{"compound": "gas-phase reaction MgMe2 + NH3 → MgMe(NH2) + CH4", "method": "transition-state theory on CCSD(T)//PBE0-D3(BJ)", "remark": "not checked against measurements; the barrier from the reactants' complex may be much higher", "base-10 logarithm of the per-molecule reaction rate in s⁻¹ at 200 °C and p(co-reactant) = 100 Pa": 1.5, "base-10 logarithm of the per-molecule reaction rate in s⁻¹ at 300 °C and p(co-reactant) = 100 Pa": 1.9, "base-10 logarithm of the per-molecule reaction rate in s⁻¹ at 400 °C and p(co-reactant) = 100 Pa": 2.2}
{"compound": "the gas-phase reaction Nb(NtBu)(NEt2)3 + SiH4 → Nb(NtBu)H(NEt2)2 + SiH3(NEt2)", "method": "transition-state theory on PBE0-D3(BJ)//ωB97M-V", "remark": "not checked against measurements; the saddle lies below the separated products; a lower saddle may have been missed", "base-10 logarithm of the per-molecule reaction rate in s⁻¹ at 200 °C and p(co-reactant) = 100 Pa": -4.0, "base-10 logarithm of the per-molecule reaction rate in s⁻¹ at 300 °C and p(co-reactant) = 100 Pa": -3.1, "base-10 logarithm of the per-molecule reaction rate in s⁻¹ at 400 °C and p(co-reactant) = 100 Pa": -2.4}
{"compound": "gas-phase reaction RuCp(allyl)(CO) + H2 → Ru(allyl)H(CO) + CpH", "method": "transition-state theory on ωB97M-V//PBE0-D3(BJ)", "remark": "not checked against measurements; the saddle lies below the separated products; oxidative addition wasn't searched", "base-10 logarithm of the per-molecule reaction rate in s⁻¹ at 200 °C and p(co-reactant) = 100 Pa": -18.4, "base-10 logarithm of the per-molecule reaction rate in s⁻¹ at 300 °C and p(co-reactant) = 100 Pa": -14.4, "base-10 logarithm of the per-molecule reaction rate in s⁻¹ at 400 °C and p(co-reactant) = 100 Pa": -11.5}
{"compound": "the gas-phase reaction Bi(NMe2)3 + H2O → Bi(NMe2)2(OH) + HNMe2", "method": "transition-state theory on CCSD(T)//PBE0-D3(BJ)", "remark": "not checked against measurements; the barrier from the reactants' complex may be much higher", "base-10 logarithm of the per-molecule reaction rate in s⁻¹ at 200 °C and p(co-reactant) = 100 Pa": 1.9, "base-10 logarithm of the per-molecule reaction rate in s⁻¹ at 300 °C and p(co-reactant) = 100 Pa": 2.0, "base-10 logarithm of the per-molecule reaction rate in s⁻¹ at 400 °C and p(co-reactant) = 100 Pa": 2.1}
{"compound": "gas-phase reaction SiH(NMe2)3 + NH3 → Si(NH2)(NMe2)3 + H2", "method": "transition-state theory on ωB97M(2)//PBE0-D3(BJ)", "remark": "not checked against measurements; the barrier from the reactants' complex may be much higher", "base-10 logarithm of the per-molecule reaction rate in s⁻¹ at 200 °C and p(co-reactant) = 100 Pa": -17.4, "base-10 logarithm of the per-molecule reaction rate in s⁻¹ at 300 °C and p(co-reactant) = 100 Pa": -14.0, "base-10 logarithm of the per-molecule reaction rate in s⁻¹ at 400 °C and p(co-reactant) = 100 Pa": -11.6}
{"compound": "the gas-phase reaction Si3H8 + HF → SiH(SiH3)2F + H2", "method": "transition-state theory on CCSD(T)//PBE0-D3(BJ)", "remark": "not checked against measurements; the barrier from the reactants' complex may be much higher", "base-10 logarithm of the per-molecule reaction rate in s⁻¹ at 200 °C and p(co-reactant) = 100 Pa": -12.9, "base-10 logarithm of the per-molecule reaction rate in s⁻¹ at 300 °C and p(co-reactant) = 100 Pa": -10.1, "base-10 logarithm of the per-molecule reaction rate in s⁻¹ at 400 °C and p(co-reactant) = 100 Pa": -8.2}
{"compound": "gas-phase reaction RhF3 + H2 → RhHF2 + HF", "method": "transition-state theory on PBE0-D3(BJ)", "remark": "not checked against measurements; oxidative addition wasn't searched", "base-10 logarithm of the per-molecule reaction rate in s⁻¹ at 200 °C and p(co-reactant) = 100 Pa": 1.9, "base-10 logarithm of the per-molecule reaction rate in s⁻¹ at 300 °C and p(co-reactant) = 100 Pa": 2.2, "base-10 logarithm of the per-molecule reaction rate in s⁻¹ at 400 °C and p(co-reactant) = 100 Pa": 2.5}
{"compound": "gas-phase reaction Ir(iPr-amd)(CO)2 + NH3 → Ir(NH2)(CO)2 + HiPr-amd", "system": "iPr-amd: N,N'-diisopropylacetamidinato", "method": "transition-state theory on PBE0-D3(BJ)", "remark": "not checked against measurements; the saddle lies below the separated products; the barrier from the reactants' complex may be much higher", "base-10 logarithm of the per-molecule reaction rate in s⁻¹ at 200 °C and p(co-reactant) = 100 Pa": -5.5, "base-10 logarithm of the per-molecule reaction rate in s⁻¹ at 300 °C and p(co-reactant) = 100 Pa": -2.9, "base-10 logarithm of the per-molecule reaction rate in s⁻¹ at 400 °C and p(co-reactant) = 100 Pa": -1.1}
{"compound": "gas-phase reaction SiI4 + H2S → SiI3(SH) + HI", "method": "transition-state theory on ωB97M(2)//PBE0-D3(BJ)", "remark": "not checked against measurements; the barrier from the reactants' complex may be much higher", "base-10 logarithm of the per-molecule reaction rate in s⁻¹ at 200 °C and p(co-reactant) = 100 Pa": -12.7, "base-10 logarithm of the per-molecule reaction rate in s⁻¹ at 300 °C and p(co-reactant) = 100 Pa": -9.9, "base-10 logarithm of the per-molecule reaction rate in s⁻¹ at 400 °C and p(co-reactant) = 100 Pa": -8.0}
{"compound": "gas-phase reaction Bi(OtBu)3 + NH3 → Bi(NH2)(OtBu)2 + tBuOH", "method": "transition-state theory on PBE0-D3(BJ)", "remark": "not checked against measurements; the barrier from the reactants' complex may be much higher", "base-10 logarithm of the per-molecule reaction rate in s⁻¹ at 200 °C and p(co-reactant) = 100 Pa": -4.7, "base-10 logarithm of the per-molecule reaction rate in s⁻¹ at 300 °C and p(co-reactant) = 100 Pa": -3.6, "base-10 logarithm of the per-molecule reaction rate in s⁻¹ at 400 °C and p(co-reactant) = 100 Pa": -2.8}
{"compound": "gas-phase reaction BF3 + NH3 → BF2(NH2) + HF", "method": "transition-state theory on PBE0-D3(BJ)", "remark": "not checked against measurements; the barrier from the reactants' complex may be much higher", "base-10 logarithm of the per-molecule reaction rate in s⁻¹ at 200 °C and p(co-reactant) = 100 Pa": -3.2, "base-10 logarithm of the per-molecule reaction rate in s⁻¹ at 300 °C and p(co-reactant) = 100 Pa": -2.1, "base-10 logarithm of the per-molecule reaction rate in s⁻¹ at 400 °C and p(co-reactant) = 100 Pa": -1.3}
{"compound": "gas-phase reaction BiMe3 + NH3 → BiMe2(NH2) + CH4", "method": "transition-state theory on ωB97M(2)//PBE0-D3(BJ)", "remark": "not checked against measurements; the barrier from the reactants' complex may be much higher", "base-10 logarithm of the per-molecule reaction rate in s⁻¹ at 200 °C and p(co-reactant) = 100 Pa": -17.2, "base-10 logarithm of the per-molecule reaction rate in s⁻¹ at 300 °C and p(co-reactant) = 100 Pa": -13.6, "base-10 logarithm of the per-molecule reaction rate in s⁻¹ at 400 °C and p(co-reactant) = 100 Pa": -11.0}
{"compound": "the gas-phase reaction ReO3Me + H2O → ReO3(OH) + CH4", "method": "transition-state theory on CCSD(T)//PBE0-D3(BJ)", "remark": "not checked against measurements; the barrier from the reactants' complex may be much higher", "base-10 logarithm of the per-molecule reaction rate in s⁻¹ at 200 °C and p(co-reactant) = 100 Pa": -14.4, "base-10 logarithm of the per-molecule reaction rate in s⁻¹ at 300 °C and p(co-reactant) = 100 Pa": -11.4, "base-10 logarithm of the per-molecule reaction rate in s⁻¹ at 400 °C and p(co-reactant) = 100 Pa": -9.3}
{"compound": "gas-phase reaction AlCl3 + H2O → AlCl2(OH) + HCl", "method": "transition-state theory on CCSD(T)//ωB97M-V", "remark": "not checked against measurements; the saddle lies below the separated products; the reactants first form a complex; the barrier from the reactants' complex may be much higher", "base-10 logarithm of the per-molecule reaction rate in s⁻¹ at 200 °C and p(co-reactant) = 100 Pa": 4.7, "base-10 logarithm of the per-molecule reaction rate in s⁻¹ at 300 °C and p(co-reactant) = 100 Pa": 4.5, "base-10 logarithm of the per-molecule reaction rate in s⁻¹ at 400 °C and p(co-reactant) = 100 Pa": 4.3}
{"compound": "gas-phase reaction Ir(EtCp)(C2H4)2 + NH3 → Ir(NH2)(C2H4)2 + EtCpH", "method": "transition-state theory on CCSD(T)//PBE0-D3(BJ)", "remark": "not checked against measurements; the saddle lies below the separated products; the barrier from the reactants' complex may be much higher", "base-10 logarithm of the per-molecule reaction rate in s⁻¹ at 200 °C and p(co-reactant) = 100 Pa": -16.7, "base-10 logarithm of the per-molecule reaction rate in s⁻¹ at 300 °C and p(co-reactant) = 100 Pa": -13.5, "base-10 logarithm of the per-molecule reaction rate in s⁻¹ at 400 °C and p(co-reactant) = 100 Pa": -11.2}
{"compound": "gas-phase reaction SiH3(NMe2) + NH3 → SiH3(NH2) + HNMe2", "method": "transition-state theory on r2SCAN-D4//PBE0-D3(BJ)", "remark": "not checked against measurements; the barrier from the reactants' complex may be much higher", "base-10 logarithm of the per-molecule reaction rate in s⁻¹ at 200 °C and p(co-reactant) = 100 Pa": -8.7, "base-10 logarithm of the per-molecule reaction rate in s⁻¹ at 300 °C and p(co-reactant) = 100 Pa": -6.8, "base-10 logarithm of the per-molecule reaction rate in s⁻¹ at 400 °C and p(co-reactant) = 100 Pa": -5.5}